With r2SCAN, we obtain for neutral OV in zinc-blende SiC at a lattice strain of (+0.8, +0.8, 0)% an E_ZPL of 1.377 eV and a Stark-effect dipole Δp_z of -1.62 D.